First-principles data

PdZn2O4 (space group P4122) | r2SCAN | ρ 6.53 g cm⁻³ | formation energy with respect to competing phases -31 meV atom⁻¹ | cohesive energy 3.81 eV atom⁻¹
δ-WN (space group P-6m2) | r2SCAN | ρ 16.13 g cm⁻³ | cohesive energy 6.53 eV atom⁻¹ | DOS at the Fermi level 0.492 per eV per atom [observed: density = 15940 kg/m³ (hexagonal)]
Ta2Pb3S4 (space group P-3m1) | vdW-DF3-opt2 | ρ 9.12 g cm⁻³ | formation energy with respect to competing phases 30 meV atom⁻¹ | DOS at the Fermi level 0.33 per eV per atom
LaYO2 (space group C2/m) | r2SCAN | ρ 5.86 g cm⁻³ | cohesive energy 6.48 eV atom⁻¹ | DOS at the Fermi level 0.303 per eV per atom
Li3Ti3V5Co8Si8 (space group Pmm2) | r2SCAN | ρ 5.54 g cm⁻³ | formation energy with respect to competing phases 30 meV atom⁻¹ | cohesive energy 4.89 eV atom⁻¹
Ti3O4 (space group Pmmm) | r2SCAN+U | ρ 4.57 g cm⁻³ | formation energy with respect to competing phases 71 meV atom⁻¹
NbZrTe4 (space group Cmcm) | r2SCAN+D4 | ρ 6.49 g cm⁻³ | formation energy with respect to competing phases 60 meV atom⁻¹ | DOS at the Fermi level 0.36 per eV per atom
PdK2As2 (space group Cmcm) | r2SCAN+rVV10 | ρ 4.06 g cm⁻³ | formation energy with respect to competing phases -69 meV atom⁻¹ | cohesive energy 3.10 eV atom⁻¹
Al2NiLi (space group P4/mmm) | r2SCAN | ρ 3.82 g cm⁻³ | formation energy with respect to competing phases 85 meV atom⁻¹ | cohesive energy 3.75 eV atom⁻¹ | DOS at the Fermi level 0.23 per eV per atom
Ac5Nd3O12 (space group P3m1) | r2SCAN | ρ 8.45 g cm⁻³ | formation energy with respect to competing phases 17 meV atom⁻¹
CaAlO4B (space group Ccc2) | r2SCAN | ρ 2.61 g cm⁻³ | formation energy with respect to competing phases 10 meV atom⁻¹ | cohesive energy 6.46 eV atom⁻¹
Ho2O2Te (space group I4/mmm) | r2SCAN+rVV10 | ρ 8.81 g cm⁻³ | formation energy with respect to competing phases -136 meV atom⁻¹
GaSe2 (space group P-1) | r2SCAN+rVV10 | ρ 4.92 g cm⁻³ | formation energy with respect to competing phases 89 meV atom⁻¹ | cohesive energy 3.30 eV atom⁻¹
PaCN (space group C2/m) | r2SCAN | ρ 10.33 g cm⁻³ | formation energy with respect to competing phases 34 meV atom⁻¹ | cohesive energy 7.44 eV atom⁻¹ | DOS at the Fermi level 0.36 per eV per atom
Nb3Rh (space group P4/mmm) | r2SCAN | ρ 9.37 g cm⁻³ | formation energy with respect to competing phases 99 meV atom⁻¹ | cohesive energy 6.40 eV atom⁻¹ | DOS at the Fermi level 0.74 per eV per atom
Mo12AlLu6GdO48 (space group P1) | r2SCAN | ρ 4.01 g cm⁻³ | formation energy with respect to competing phases 8 meV atom⁻¹ | cohesive energy 6.16 eV atom⁻¹